Relaxed structures from a DFT study of these cases:
- Mo(CO)6 adsorbed on a full inhibitor layer of butanethiol (bound by BuSH → C4H9S* + ½ H2; 5.6 per nm²) on bare TiN(100)
- the reaction [C4H9S]* + Mo(CO)6 → [C4H9S]Mo(CO)5* + CO at a full inhibitor layer of butanethiol (bound by BuSH → C4H9S* + ½ H2; 5.6 per nm²) on bare TiN(100)
- the reaction Mo(CO)6 → Mo(CO)5* + CO* at a full inhibitor layer of butanethiol (bound by BuSH → C4H9S* + ½ H2; 5.6 per nm²) on bare TiN(100)
- Mo(CO)6 adsorbed on a full inhibitor layer of butanethiol (bound by BuSH → C4H9S* + ½ H2; 5.6 per nm²), less one molecule per cell, on bare TiN(100)
- the reaction Mo(CO)6 → Mo(CO)5* + CO* at a full inhibitor layer of butanethiol (bound by BuSH → C4H9S* + ½ H2; 5.6 per nm²), less one molecule per cell, on bare TiN(100)
- the reaction [C4H9S]* + Mo(CO)6 → [C4H9S]Mo(CO)5* + CO at a full inhibitor layer of butanethiol (bound by BuSH → C4H9S* + ½ H2; 5.6 per nm²), less one molecule per cell, on bare TiN(100)

They can include metastable forms and reference structures, such as a clean host or a free molecule. Learned potentials proposed many of the starting structures, and made any amorphous part.

A slab (C41H81MoN80O5S9Ti80), relaxed in r2SCAN+rVV10 with the first 80 atoms held:
297
Lattice="13.3585 0 0 0 13.3585 0 0 0 32.5" pbc="T T F"
N 0 0 6
N 6.679 0 6
Ti 4.676 0.668 6
Ti 11.355 0.668 6
N 2.672 1.336 6
N 9.351 1.336 6
Ti 0.668 2.004 6
Ti 7.347 2.004 6
N 5.343 2.672 6
N 12.023 2.672 6
Ti 3.34 3.34 6
Ti 10.019 3.34 6
N 1.336 4.008 6
N 8.015 4.008 6
Ti 6.011 4.676 6
Ti 12.691 4.676 6
N 4.008 5.343 6
N 10.687 5.343 6
Ti 2.004 6.011 6
Ti 8.683 6.011 6
N 0 6.679 6
N 6.679 6.679 6
Ti 4.676 7.347 6
Ti 11.355 7.347 6
N 2.672 8.015 6
N 9.351 8.015 6
Ti 0.668 8.683 6
Ti 7.347 8.683 6
N 5.343 9.351 6
N 12.023 9.351 6
Ti 3.34 10.019 6
Ti 10.019 10.019 6
N 1.336 10.687 6
N 8.015 10.687 6
Ti 6.011 11.355 6
Ti 12.691 11.355 6
N 4.008 12.023 6
N 10.687 12.023 6
Ti 2.004 12.691 6
Ti 8.683 12.691 6
Ti 0 0 8.112
Ti 6.679 0 8.112
N 4.676 0.668 8.112
N 11.355 0.668 8.112
Ti 2.672 1.336 8.112
Ti 9.351 1.336 8.112
N 0.668 2.004 8.112
N 7.347 2.004 8.112
Ti 5.343 2.672 8.112
Ti 12.023 2.672 8.112
N 3.34 3.34 8.112
N 10.019 3.34 8.112
Ti 1.336 4.008 8.112
Ti 8.015 4.008 8.112
N 6.011 4.676 8.112
N 12.691 4.676 8.112
Ti 4.008 5.343 8.112
Ti 10.687 5.343 8.112
N 2.004 6.011 8.112
N 8.683 6.011 8.112
Ti 0 6.679 8.112
Ti 6.679 6.679 8.112
N 4.676 7.347 8.112
N 11.355 7.347 8.112
Ti 2.672 8.015 8.112
Ti 9.351 8.015 8.112
N 0.668 8.683 8.112
N 7.347 8.683 8.112
Ti 5.343 9.351 8.112
Ti 12.023 9.351 8.112
N 3.34 10.019 8.112
N 10.019 10.019 8.112
Ti 1.336 10.687 8.112
Ti 8.015 10.687 8.112
N 6.011 11.355 8.112
N 12.691 11.355 8.112
Ti 4.008 12.023 8.112
Ti 10.687 12.023 8.112
N 2.004 12.691 8.112
N 8.683 12.691 8.112
Ti 4.676 0.66 10.235
Ti 11.376 0.673 10.229
Ti 7.359 2.013 10.225
N 1.338 4.002 10.229
Ti 5.998 4.662 10.243
Ti 12.702 4.668 10.229
N 10.685 5.336 10.239
Ti 1.992 6.016 10.212
Ti 8.67 6.02 10.207
N 13.348 6.684 10.248
Ti 4.684 7.347 10.22
Ti 11.343 7.355 10.21
Ti 0.682 8.689 10.224
Ti 7.329 8.676 10.229
Ti 3.327 10.013 10.229
Ti 10.025 10.026 10.216
Ti 6.024 11.364 10.219
Ti 12.682 11.35 10.232
Ti 2.016 12.687 10.229
Ti 8.676 12.694 10.24
N 6.681 0.009 10.264
N 2.668 1.339 10.26
N 9.362 1.326 10.281
Ti 0.649 2.002 10.263
N 5.342 2.663 10.28
N 12.025 2.674 10.272
Ti 3.339 3.341 10.256
Ti 10.031 3.313 10.262
N 8.018 4.012 10.274
N 4.001 5.345 10.273
N 6.675 6.667 10.264
N 2.674 8.011 10.265
N 9.339 8.025 10.254
N 12.028 9.344 10.264
N 5.335 9.36 10.266
N 1.33 10.691 10.265
N 8.018 10.679 10.265
N 4.013 12.013 10.266
N 10.683 12.028 10.261
N 0.01 13.349 10.279
N 11.416 0.677 12.248
N 7.409 2.039 12.249
Ti 10.687 5.346 12.224
N 1.948 6.011 12.244
N 8.731 6.047 12.239
N 11.28 7.33 12.25
N 4.729 7.375 12.24
N 6.075 11.385 12.241
N 4.636 0.632 12.301
Ti 2.669 1.343 12.309
Ti 1.334 4.026 12.273
N 5.943 4.644 12.298
N 12.681 4.702 12.34
N 7.272 8.649 12.282
N 0.713 8.708 12.294
Ti 12.035 9.307 12.332
N 3.273 9.986 12.286
N 10.073 10.041 12.257
N 12.621 11.316 12.274
N 2.061 12.703 12.267
N 8.615 12.657 12.288
Ti 6.68 0.026 12.393
Ti 9.378 1.301 12.374
N 0.673 1.994 12.394
Ti 5.346 2.647 12.368
N 3.352 3.345 12.394
N 10.014 3.342 12.412
Ti 8.018 4.026 12.382
Ti 3.997 5.366 12.365
Ti 6.693 6.649 12.372
Ti 13.35 6.689 12.355
Ti 2.675 7.996 12.378
Ti 9.326 8.043 12.361
Ti 5.332 9.37 12.369
Ti 1.333 10.705 12.386
Ti 8.029 10.665 12.363
Ti 4.033 12.006 12.368
Ti 10.679 12.018 12.384
Ti 0.011 13.318 12.373
Ti 12.042 2.681 12.458
O 1.419 4.323 14.383
S 7.597 5.44 14.513
S 3.676 6.924 14.533
S 8.909 9.374 14.507
S 4.944 10.847 14.484
S 0.854 11.97 14.539
S 10.315 13.248 14.506
S 6.465 1.372 14.559
S 12.935 7.735 14.551
O 2.526 1.312 14.7
H 10.777 6.688 14.842
S 12.018 2.63 14.997
H 12.069 10.945 14.978
H 5.403 4.661 15.146
H 6.687 8.619 15.088
H 10.162 4.169 15.215
H 2.783 10.048 15.198
H 9.656 2.478 15.255
H 8.165 12.453 15.279
C 1.123 3.849 15.403
C 1.76 1.566 15.539
H 1.574 6.328 15.519
C 11.671 6.805 15.475
C 12.998 11.074 15.548
H 4.518 0.373 15.588
C 10.394 3.19 15.64
C 7.629 8.74 15.635
C 6.355 4.79 15.674
H 12.065 5.805 15.693
H 0.055 10.076 15.707
C 3.737 10.244 15.698
C 9.17 12.52 15.711
C 5.53 0.6 15.922
C 2.588 6.417 15.902
H 7.949 7.745 15.945
H 9.513 11.503 15.901
H 6.699 3.801 15.975
H 4.123 9.288 16.051
H 6.016 12.999 16.119
H 2.932 5.432 16.229
H 10.947 8.55 16.451
H 7.023 10.607 16.512
H 3.101 12.145 16.475
H 5.691 6.628 16.565
C 11.315 7.563 16.742
H 12.15 12.657 16.723
H 8.726 0.962 16.784
Mo 0.595 2.618 16.831
H 2.12 8.319 16.751
C 7.452 9.654 16.839
C 3.566 11.226 16.848
C 6.189 5.706 16.879
C 12.714 11.734 16.888
H 5.004 2.401 16.983
H 9.369 6.707 17.036
C 9.191 13.351 16.984
C 2.557 7.373 17.078
C 5.537 1.464 17.175
C 10.339 3.257 17.151
H 8.643 4.556 17.179
H 4.555 11.502 17.227
H 10.234 0.196 17.251
H 7.176 5.999 17.252
H 12.23 7.727 17.323
H 8.438 9.882 17.257
H 10.99 10.53 17.329
H 6.571 1.739 17.408
H 8.241 2.876 17.428
H 3.57 7.587 17.435
H 0.301 12.015 17.361
H 11.056 4.006 17.482
H 5.597 8.797 17.514
H 10.656 2.305 17.587
C 10.284 6.871 17.617
H 1.761 10.336 17.599
C 8.971 3.648 17.689
H 4.418 4.769 17.659
H 0.735 6.522 17.772
H 12.51 9.822 17.814
C 11.955 10.766 17.794
H 10.653 5.881 17.893
C 6.585 9.03 17.926
H 7.456 12.504 17.943
C 5.419 5.037 18.008
C 2.735 10.653 17.989
C 2.092 2.92 18.056
H 3.849 0.654 18.234
C 13.185 1.257 18.202
C 13.166 3.976 18.155
C 1.712 6.776 18.195
H 7.021 8.07 18.219
C 8.511 12.685 18.171
H 5.909 4.09 18.257
H 8.96 11.701 18.339
C 4.927 0.76 18.385
H 3.219 9.747 18.363
H 5.323 13.099 18.438
H 2.162 5.831 18.518
H 9.627 8.668 18.645
O 2.889 3.221 18.835
H 2.047 12.546 18.81
C 9.978 7.661 18.882
H 5.967 10.865 18.916
O 12.897 4.689 19.01
O 12.787 0.697 19.114
H 4.815 6.84 19.068
H 1.008 8.611 19.122
C 2.531 11.623 19.143
C 8.988 3.87 19.195
C 6.433 9.907 19.16
C 11.735 11.232 19.223
H 8.2 1.154 19.279
C 5.311 5.887 19.267
H 11.142 12.144 19.265
C 8.634 0.166 19.432
C 1.514 7.683 19.401
H 9.631 4.712 19.462
H 9.209 7.174 19.486
H 10.875 7.762 19.5
H 7.987 4.078 19.582
H 7.404 10.121 19.613
H 3.484 11.9 19.599
H 9.682 0.313 19.707
C 5.208 1.461 19.709
H 4.888 2.5 19.69
H 9.372 2.992 19.72
H 6.301 6.113 19.673
H 12.684 11.437 19.722
H 11.211 10.465 19.799
H 6.273 1.442 19.941
H 2.469 7.953 19.858
H 5.812 9.42 19.916
H 1.905 11.181 19.922
H 4.741 5.369 20.04
H 0.908 7.187 20.162
H 8.126 13.061 20.28
H 4.682 0.969 20.531
